Calculated properties

We ran transition-state theory on ωB97M-V//r2SCAN+rVV10 on tris(methylcyclopentadienyl)yttrium adsorbed on a full inhibitor layer of aniline (bound by aniline + OH* → C6H6N* + H2O; 4.2 per nm²), less one molecule per cell, on OH-terminated amorphous HfO2 (6.7 OH nm⁻²) (supercell area 1.19 nm², p_gas = 10 Pa) (remark: not checked against measurements; one patch of a glass that a learned potential made; with estimated vibrations) and found that its log10 of the equilibrium fractional coverage by the intact molecule at 250 °C, ignoring reactions is -4.0.
When H2 adsorbed on TiN(111), with a full layer of O in the places of the next N, and H on one O in three, carrying the product of O-H* + Mo(MeCp)(CO)2(NO) → O-Mo(CO)2(NO)* + MeCpH (in-plane cell area 0.93 nm²) is calculated with transition-state theory on rev-vdW-DF2//r2SCAN+rVV10 (remark: not checked against measurements), the Ea(molecular desorption, 250 °C) in the Arrhenius rate law is 0.02 eV, the log10(k_des/s⁻¹) for molecular desorption at 150 °C is 12.7, the log10(k_des/s⁻¹) for molecular desorption at 250 °C is 12.8, the log10(k_des/s⁻¹) for molecular desorption at 350 °C is 12.8 and the log10(k_des/s⁻¹) for molecular desorption at 450 °C is 12.8.
When H2 adsorbed on amorphous Ta2O5 with 4.7 OH per nm², carrying the product of O-H* + Mo(NtBu)2(NMe2)2 → O-Mo(NtBu)2(NMe2)* + HNMe2 (1.27 nm² cell, gas at 10 Pa) is calculated with transition-state theory on ωB97M-V//r2SCAN+rVV10 (remark: not checked against measurements; one patch of a glass that a learned potential made; the reference surface relaxed to a lower form; the slab has a lower form), the log10 of the equilibrium fractional coverage by the intact molecule at 250 °C, ignoring reactions is -7.7.
When bis(ethylbenzene)molybdenum adsorbed on amorphous Si3N4 bearing 4.3 fluorine atoms and 4.3 NH groups per square nanometer (in-plane cell area 1.16 nm²) is calculated with optB88-vdW//r2SCAN+rVV10 (remark: not checked against measurements; a structure isn't fully relaxed; crowded by its periodic images; one patch of a glass that a learned potential made; the slab has a lower form), the molecular E_ads, negative for exothermic adsorption is -1.20 eV.
We ran transition-state theory on HSE06-D3(BJ)//r2SCAN+rVV10 on HfCl4 adsorbed on a full inhibitor layer of (dimethylamino)trimethylsilane (bound by SiMe3(NMe2) + H* → SiC3H9* + C2H7N; 2.3 per nm²), less one molecule per cell, on hydroxylated rutile SnO2(110) carrying 4.7 terminal OH per nm² and 4.7 bridging OH per nm² (in-plane cell area 1.29 nm²) (remark: not checked against measurements; sensitive to the slab's thickness; with estimated vibrations) and found that its Ea(molecular desorption, 250 °C) in the Arrhenius rate law is 2.10 eV, its log10(k_des/s⁻¹) for molecular desorption at 150 °C is -7.1, its log10(k_des/s⁻¹) for molecular desorption at 250 °C is -2.3 and its log10(k_des/s⁻¹) for molecular desorption at 350 °C is 1.0.
We ran r2SCAN+rVV10 on the reaction MoCl5 → MoCl5* (in which the surface's Si-Ge bond parts) on H/Si0.5Ge0.5(100)-(2×1) (two H per dimer, one on each atom) (in-plane cell area 1.22 nm²) (remark: this method missed its lab check on barriers; a structure isn't fully relaxed; one random arrangement of the alloy; other bonds change too) and found that its transition-state energy relative to the adsorbed state is 0.76 eV and its TS energy relative to separated reactants is -0.07 eV.
When the reaction [C6H6N]* + Ru(tmm)(CO)3 → [C6H6N]Ru(tmm)(CO)2* + CO (Ru(tmm)(CO)3 = tricarbonyl(trimethylenemethane)ruthenium) at a full inhibitor layer of aniline (bound by aniline → C6H6N* + ½ H2; 3.0 per nm²), less one molecule per cell, on bare Rh(111) (0.99 nm² cell, gas at 10 Pa) is calculated with transition-state theory on rev-vdW-DF2//r2SCAN+rVV10 (remark: not checked against measurements; its electronic state is in doubt; r2SCAN+rVV10's magnetism here may be an artefact; with estimated vibrations), the Arrhenius-form activation energy for release of the gaseous product from the surface at 250 °C is 1.84 eV and the log10[k_des(product) (s⁻¹)] at 250 °C is -2.0.
We ran transition-state theory on optB88-vdW//r2SCAN+rVV10 on the reaction Ru(tmm)(CO)3 → Ru(tmm)(CO)2* + CO* (Ru(tmm)(CO)3 = tricarbonyl(trimethylenemethane)ruthenium) at a full inhibitor layer of phenylphosphonic acid (bound by PhPO3H2 → PC6H6O3* + ½ H2; 1.9 per nm²), less one molecule per cell, on pristine Ru(0001) (supercell area 1.57 nm², p_gas = 10 Pa) (remark: not checked against measurements; from a constrained structure, not a true saddle; no saddle was found; the product can fall back, so it assumes a further step that takes 1 s; with estimated vibrations) and found that its log10 of the net turnover frequency in s⁻¹ at 150 °C, neglecting competing reactions is 0.8, its log10 of the net turnover frequency in s⁻¹ at 250 °C, neglecting competing reactions is 0.7 and its log10 of the net turnover frequency in s⁻¹ at 350 °C, neglecting competing reactions is 0.6.
We ran transition-state theory on optB88-vdW//r2SCAN+rVV10 on the reaction SiH2(NEt2)2 → SiH(NEt2)2* + H* (SiH2(NEt2)2 = bis(diethylamino)silane) at a full inhibitor layer of aniline (bound by aniline → C6H6N* + ½ H2; 2.7 per nm²), less one molecule per cell, on pristine W(110) (supercell area 1.48 nm², p_gas = 10 Pa) (remark: not checked against measurements; an unconfirmed saddle; with estimated vibrations) and found that its activation energy of the reaction from the adsorbed state, from the local Arrhenius slope at 250 °C is 0.00 eV, its log10 of the forward rate constant from the adsorbed state (s⁻¹) at 250 °C is 13.0, its log10 of the back-reaction rate constant in s⁻¹ at 250 °C is 12.4 and its log10 of the reaction probability at 250 °C is 0.0.
We ran rev-vdW-DF2//r2SCAN+rVV10 on H2 adsorbed on amorphous MoO3 with 4.1 OH per nm² (a model of molybdenum's native oxide), carrying the product of O-H* + Ru(dmpd)2 → O-Ru(dmpd)* + Hdmpd (in-plane cell area 1.46 nm²) (remark: not checked against measurements; one patch of a glass that a learned potential made; the precursor's own reaction is doubtful) and found that its molecular E_ads, negative for exothermic adsorption is -0.13 eV.
We ran ωB97M-V//r2SCAN+rVV10 on the reaction SiMe2Cl2 → SiMe2Cl* + Cl* (with one of the surface's OH pulled off it and onto the Si in the product's settled form, so that the unit has no bond to the surface; SiMe2Cl2 = dichlorodimethylsilane) on amorphous Al2O3 with 7.2 OH per nm² (1.11 nm² cell) (remark: r2SCAN+rVV10 missed its lab check on barriers; a lower path may exist; one patch of a glass that a learned potential made; the slab has a lower form) and found that its transition-state energy relative to the adsorbed state is 1.22 eV and its TS energy relative to separated reactants is 0.27 eV.
We ran transition-state theory on ωB97M-V//r2SCAN+rVV10 on the reaction O-H* + Ru(tmm)(CO)3 → O-Ru(CO)3(tmm·H)* (Ru(tmm)(CO)3 = tricarbonyl(trimethylenemethane)ruthenium) on GaN(0001), with OH on three in four of the top Ga atoms and H2O on the rest (1.05 nm² cell, gas at 10 Pa) (remark: r2SCAN+rVV10 missed its lab check on sticking probabilities; includes a surface proton's move; other bonds change too; the polar slab has an unscreened field; the product can fall back, so it assumes a further step that takes 1 s; the slab has a lower form; with estimated vibrations) and found that its log10 of the net turnover frequency in s⁻¹ at 150 °C, neglecting competing reactions is -12.9, its log10 of the net turnover frequency in s⁻¹ at 250 °C, neglecting competing reactions is -13.1, its log10 of the net turnover frequency in s⁻¹ at 350 °C, neglecting competing reactions is -13.3 and its log10 of the net turnover frequency in s⁻¹ at 450 °C, neglecting competing reactions is -13.4.
We ran optB88-vdW//r2SCAN+rVV10 on HfCl4 adsorbed on a full inhibitor layer of (dimethylamino)trimethylsilane (bound by SiMe3(NMe2) → SiC5H14N* + ½ H2; 2.0 per nm²), less one molecule per cell, on bare tetragonal W2N(001), of the β-Mo2N type (1.46 nm² cell) (remark: not checked against measurements; its electronic state is in doubt; the slab has a lower form) and found that its molecular E_ads, negative for exothermic adsorption is -3.14 eV.
We ran transition-state theory on optB88-vdW//r2SCAN+rVV10 (no better than guessing on published processes) on the initial uptake of bis(ethylbenzene)molybdenum with no inhibitor on bare Mo(110) versus amorphous SiO2 with 4.1 Si-CH3 per nm² (precursor pressure of 10 Pa) (remark: r2SCAN+rVV10 missed its lab check on sticking probabilities; first steps on ideal surfaces, not a film's selectivity; one patch of a glass that a learned potential made; the slab may have a lower form; this approach missed its lab check on selectivity; uptake on Mo(110) may be too high; uptake on methylated SiO2 is rough) and found that its log10 of the uptake rate on Mo(110) over that on methylated SiO2 (150 °C) is 23.4, its log10 of the uptake rate on Mo(110) over that on methylated SiO2 (250 °C) is 18.7 and its log10 of the uptake rate on Mo(110) over that on methylated SiO2 (350 °C) is 15.6.
We ran transition-state theory on rev-vdW-DF2//r2SCAN+rVV10 on the reaction [C4H7O]* + MoCl5 → Cl* + [C4H7O]MoCl4* at a full inhibitor layer of butanal (bound by butanal → C4H7O* + ½ H2; 6.1 per nm²) on pristine Co(0001) (supercell area 1.47 nm², p_gas = 10 Pa) (remark: not checked against measurements; a structure isn't fully relaxed; an upper limit; from a constrained structure, not a true saddle; the adsorbed precursor is ionized, so this holds only at about one per cell; the top may be a constrained point on the way into the layer; the true top may be higher; with estimated vibrations) and found that its log10 of the forward rate constant from the adsorbed state (s⁻¹) at 400 °C is -15.9.
We ran transition-state theory on r2SCAN+rVV10 on the reaction MoOCl3* + H2 → MoHCl3(OH)* on disordered RuO2 layer on Ru(0001), with 3.8 OH per nm² (a model of ruthenium's native oxide), carrying the product of O-H* + MoOCl4 → O-MoOCl3* + HCl (1.57 nm² cell, gas at 10 Pa) (remark: not checked against measurements; one patch of a glass that a learned potential made; with estimated vibrations) and found that its log₁₀ of the Arrhenius prefactor for the surface reaction starting from the adsorbed state, in s⁻¹, at 250 °C is 10.9 and its log10 of the forward rate constant from the adsorbed state (s⁻¹) at 250 °C is 0.0.